DFT results

surface-hydroxylated m-HfO<sub>2</sub>(-111) (2.3 OH_t and 2.3 OH_br per nm²), surface Hf atom (bonded to 6 O, and to O of the adsorbate; 1.9 Å below the adsorbate-free surface's top heavy atom) beside the adsorbed product of the step O-W(NtBu)2(NMe2)* + H2O → O-W(NtBu)2(OH)* + HNMe2 (earlier: W(NtBu)2(NMe2)2 binds at O-H and loses NMe2 as HNMe2), coverage 0.76 per nm² by r2SCAN ΔSCF on r2SCAN+rVV10 geometries (remark: its lab check passed, but had no case like this; its calibration, in a metal, may not carry over; the product may have lower forms; less sure for a transition metal in a compound) → Hf 4f7/2 BE (vs. E<sub>vac</sub> of the adsorbate-free surface, one-point calibration to experiment) 21.28 eV
alpha-cristobalite SiO<sub>2</sub> (101) surface carrying 4.9 × 10¹⁴ single silanols/cm², band of the O-H stretch of OH bonded to Si (one mode per cell) at the reacting site before the step B-O-H* + HfCl4 → B-O-HfCl3* + HCl (earlier: BCl3 binds at O-H and loses Cl as HCl, then H2O replaces the grafted group's Cl with OH, releasing HCl (twice)), 1.6 nm² cell by r2SCAN+rVV10 → avg. bond length (stretching bonds) 0.965 Å, Cartesian harmonic force constant k coupling the two atoms along their bond 48.8 eV/Å²
sapphire (Al<sub>2</sub>O<sub>3</sub>), silicon–carbon defect pair (Si<sub>Al</sub>–C<sub>Al</sub>), charge -1, spin 1/2, about C1 symmetry, nucleus: O with 3 Al at 1.76 to 1.84 Å, 2.29 Å from the atom with the most spin by r2SCAN on HSE06 geometries (remark: in a test radical the isotropic part was over 25% off the all-electron value) → a<sub>iso</sub>(¹⁷O) -76.9 MHz, axial component of the ¹⁷O hyperfine tensor, (A∥ − A<sub>iso</sub>)/2 -16.7 MHz
Si(110) slab with H atoms on the remaining surface sites, band of the bend of SiH bonded to Ge and two Si (2 modes per cell) at the reacting site after the step B2H6(g) → BH3* + BH3(g) (at two bonded surface atoms (bare Ge and bare Ge)), 1.3 nm² cell by rev-vdW-DF2 (remark: the product may have lower forms) → intensity-weighted mean harmonic frequency 606 1/cm
clean Ru(0001), ordered monolayer of the carboxylic acid C7H5F9O2 (R-COOH → RCOO* + ½ H2, R = 1H,1H,2H,2H-perfluorohexyl), 3.17 molecules per nm², 2 per cell by r2SCAN+rVV10 on rev-vdW-DF2 geometries (remark: not checked against measurements) → grafting energy per molecule from the vapour onto the ungrafted surface (favourable when negative) -1.96 eV, work function of the surface without the monolayer 5.17 eV
gaseous FeOCl2, name: dichlorooxoiron by r2SCAN-D4//ωB97X-D3(BJ) (remark: not checked against measurements; this method's vertical and adiabatic electronic energies are in an impossible order, so at least one is poor) → ionization energy without geometry relaxation 10.35 eV, adiabatic ionization energy (AIE) including structural rearrangement of the cation 10.49 eV
N<sub>2</sub>H<sub>4</sub>* dissociation to 2 NH<sub>2</sub>* on Ir(211) pre-covered with 12.8 F atoms/nm², 1.09 nm² cell by harmonic transition-state theory on RPBE//rev-vdW-DF2 (remark: the layer rearranges into a higher form than its reference, and a lower one may exist; any barrier to entering the layer is left out) → log₁₀ of the reaction probability per gas-surface collision at 300 °C, without blocking by the layer 0.0
monoclinic Ga<sub>2</sub>O<sub>3</sub>, titanium–aluminum defect pair (Ti<sub>Ga</sub>–Al<sub>Ga</sub>), charge +1, on the Ga site with 6 O at 1.94 to 2.07 Å, atom: Al with 6 O at 1.87 to 2.01 Å, part of the defect by r2SCAN ΔSCF (remark: such values missed their lab check, which had only other elements) → Al 2p binding energy minus that of aluminum substituting for gallium in charge state 0 0.50 eV, initial-state term of ΔE<sub>B</sub>(Al 2p) (reference: Al on the Ga site, defect charge 0) 0.52 eV, final-state relaxation contribution to the Al 2p BE shift (reference: Al on the Ga sublattice at charge 0) -0.02 eV
the reaction HCOOH* → HCO* + OH* on Mo(321) precovered with 3.0 (CH3)3CN per nm², 1.67 nm² cell by RPBE//rev-vdW-DF2 (remark: the layer has a lower arrangement that the search missed; counts from the reactant's rearranged layer; the top may be too high, as its layer is in a higher form than the reactant's; the search may have missed a lower arrangement of the layer; any barrier to entering the layer is left out) → transition-state energy referenced to the vapour-phase reactant 0.39 eV